{"formula": "free-standing (001) slab of polar orthorhombic (Pca21) ZrO2 with 6 cation layers", "case": "polar axis: c, cell: 1×2 (53 Å²), adsorbates per cell: 2 OH⁻ on the positive face and 2 H⁺ on the negative, doping per cell: 1 Ce_Zr, dopant position: outermost cation layer of the negative face", "xc": "r²SCAN+rVV10", "remark": "this method missed its lab check", "energy change on moving Ce from the film's middle to the site, negative if favorable [eV per Ce]": -0.688}